Q: What does binary-encounter-Bethe (BEB) theory on G0W0 levels//ωB97X-D3(BJ) give for gaseous CoO2 (name: cobalt dioxide) (remark: not checked against measurements; a ground state's spin is unsure; spin-contaminated)?
A: The total ionization cross section at an incident electron energy of 100 eV is 6.60 Å², the total ionization cross section at an incident electron energy of 200 eV is 6.03 Å², the total ionization cross section at an incident electron energy of 500 eV is 4.06 Å² and the total ionization cross section at an incident electron energy of 1000 eV is 2.62 Å².